Calculated properties

Task: estimate the r²SCAN+rVV10 result for Rb$_2$KAt$_3$ (space group P-3m1).
Answer: average net Bader charge per Rb atom 0.81 e, average net Bader charge per K atom 0.82 e and average net Bader charge per At atom -0.81 e

Task: estimate the r²SCAN result for Zr5Ru (space group P4/mmm).
Answer: real permittivity ε′ at 633 nm 1.3 and imaginary part of the dielectric constant at a wavelength of 633 nm 21

Q: What does r²SCAN + SOC give for Li$_2$MnOF$_3$ (space group P4$_1$)?
A: The anisotropy constant K is -0.48 MJ/m³, the MAE is -0.22 meV per magnetic atom and the spin contribution to the magnetization is 0.65 T.

Q: What does r²SCAN give for LaYSc$_4$ (space group Cmcm)?
A: The avg. Bader vol. (La) is 34.8 Å^3, the avg. Bader vol. (Y) is 24.5 Å^3 and the avg. Bader vol. (Sc) is 27.2 Å^3.